First-principles data

YMgPd2 [Fm-3m] / DFT-r2SCAN / permittivity at 633 nm (ε1) -4.5 / permittivity at 633 nm (ε2) 4.6
MnNiCuAl [F-43m] / DFT-r2SCAN / permittivity at 633 nm (ε1) -2.4 / permittivity at 633 nm (ε2) 10
ZrHf2O [Pnna] / DFT-r2SCAN / permittivity at 633 nm (ε1) 4.6 / permittivity at 633 nm (ε2) 19
Ta3ZrCa3N8 [R-3m] / DFT-r2SCAN / permittivity at 633 nm (ε1) 6.8 / permittivity at 633 nm (ε2) 0.38
AlCuAu2 [P4/mmm] / DFT-r2SCAN / permittivity at 633 nm (ε1) -8.2 / permittivity at 633 nm (ε2) 11
Au7V [Fm-3m] / DFT-r2SCAN / permittivity at 633 nm (ε1) -17 / permittivity at 633 nm (ε2) 11
ScFeRuSi2 [I-4m2] / DFT-r2SCAN / permittivity at 633 nm (ε1) 0.68 / permittivity at 633 nm (ε2) 19
ZnAg3Ba2 [Fmmm] / DFT-r2SCAN / permittivity at 633 nm (ε1) -10 / permittivity at 633 nm (ε2) 12
SnAg3 [Pmm2] / DFT-r2SCAN / permittivity at 633 nm (ε1) -14 / permittivity at 633 nm (ε2) 18
Al2ZrY [Pmmm] / DFT-r2SCAN / permittivity at 633 nm (ε1) 1.1 / permittivity at 633 nm (ε2) 20
Al3Hf2 [P4/m] / DFT-r2SCAN / permittivity at 633 nm (ε1) 2.2 / permittivity at 633 nm (ε2) 23
AlFeCo2 [P4/mmm] / DFT-r2SCAN / permittivity at 633 nm (ε1) 11 / permittivity at 633 nm (ε2) 29
In3La5O [I4/mcm] / DFT-r2SCAN / permittivity at 633 nm (ε1) -1.9 / permittivity at 633 nm (ε2) 15
TaRuBe [P-62m] / DFT-r2SCAN / permittivity at 633 nm (ε1) 20 / permittivity at 633 nm (ε2) 31
Al3IrSc2 [R-3m] / DFT-r2SCAN / permittivity at 633 nm (ε1) -3.5 / permittivity at 633 nm (ε2) 17
CuRh2Zr [Fm-3m] / DFT-r2SCAN / permittivity at 633 nm (ε1) 3.6 / permittivity at 633 nm (ε2) 17
CoYGe2 [Cmcm] / DFT-r2SCAN / permittivity at 633 nm (ε1) 2.9 / permittivity at 633 nm (ε2) 12
ZnCu2Ca3 [P4/mmm] / DFT-r2SCAN / permittivity at 633 nm (ε1) -6.3 / permittivity at 633 nm (ε2) 7.3
Al20V2Ce [Fd-3m] / DFT-r2SCAN / permittivity at 633 nm (ε1) -14 / permittivity at 633 nm (ε2) 24
La3Pt8Au [R3m] / DFT-r2SCAN / permittivity at 633 nm (ε1) 2.5 / permittivity at 633 nm (ε2) 20
ZnAu2Ag6 [C2/m] / DFT-r2SCAN / permittivity at 633 nm (ε1) -17 / permittivity at 633 nm (ε2) 4.9
In2Ni4Y2Ca [C2/m] / DFT-r2SCAN / permittivity at 633 nm (ε1) -3.3 / permittivity at 633 nm (ε2) 15
Pt2RhRu [Cm] / DFT-r2SCAN / permittivity at 633 nm (ε1) -34 / permittivity at 633 nm (ε2) 31
rock-salt gadolinium phosphide / DFT-r2SCAN / permittivity at 633 nm (ε1) 7.6 / permittivity at 633 nm (ε2) 10